formula & space group & case & theory & result & experiment \\
\hline
CsCl-type PdIn & - & -1.5% uniaxial deformation along [001] & GGA-PBEsol & lowest optical phonon at the zone centre (negative if imaginary) 143.5 cm⁻¹ & - \\
CoSbS & P2$_1$3 & -2.4% equibiaxial strain in (001) & GGA-PBEsol & lowest optical phonon at the zone centre (negative if imaginary) 116.3 cm⁻¹ & - \\
NbWSe$_4$ & P$\bar{6}$m2 & -2.4% equibiaxial strain in (0001) & PBE+D3(BJ) & lowest optical phonon at the zone centre (negative if imaginary) 27.55 cm⁻¹ & - \\
AlN & F$\bar{4}$3m & -1% uniaxial deformation along [001] & GGA-PBE & lowest optical phonon at the zone centre (negative if imaginary) 635.7 cm⁻¹; mean electronic relative permittivity 4.613; long-wavelength refractive index (mean over directions) 2.148; birefringence (extraordinary less ordinary index) 0.003 & unstrained AlN (P63mc): refractive index 2.15 (infrared); unstrained AlN (zinc blende, F-43m): electronic permittivity 4.2 \\
Mg$_5$S$_2$Se$_2$Te & I$\bar{4}$m2 & - & PET-OMAD-S+D3(BJ) (machine-learned potential) & lowest optical phonon at the zone centre (negative if imaginary) 38.52 cm⁻¹ & - \\
MnCrP$_2$ & P$\bar{3}$m1 & - & PET-OMat-S (machine-learned potential) & lowest optical phonon at the zone centre (negative if imaginary) 211.9 cm⁻¹ & - \\
hexagonal FeS & P6$_3$/mmc & with the lattice vectors of FeSe & GGA-PBE & lowest optical phonon at the zone centre (negative if imaginary) 34.47 cm⁻¹ & - \\
MoWO$_6$ & P4/mmm & ε$_{biax}$ = +1.5% in the (001) plane, all other strains zero & r2SCAN meta-GGA & lowest optical phonon at the zone centre (negative if imaginary) -445.4 cm⁻¹ & - \\
NaCuSe & P4/nmm & - & CHGNet 0.3.0 (machine-learned potential) & lowest optical phonon at the zone centre (negative if imaginary) 40.49 cm⁻¹ & - \\
AuCu$_2$Ti & F$\bar{4}$3m & - & SevenNet-0 (machine-learned potential) & lowest optical phonon at the zone centre (negative if imaginary) 65.03 cm⁻¹ & - \\
Rb$_2$SnPbI$_6$ & P4/mmm & - & PET-MAD-S 1.6 (machine-learned potential) & lowest optical phonon at the zone centre (negative if imaginary) -30.42 cm⁻¹ & - \\
PtAl$_2$ & I4/mmm & -3% equibiaxial strain in (001) & r2SCAN meta-GGA & lowest optical phonon at the zone centre (negative if imaginary) 187.5 cm⁻¹ & - \\